NbGa₃(112) [I4/mmm] grown on Cu(110) [Fm3̄m], lattice match 2 by r2SCAN+rVV10 -> work of separation 3.00 J/m^2, minimum interfacial distance 2.36 Å, V_CPD -0.218 eV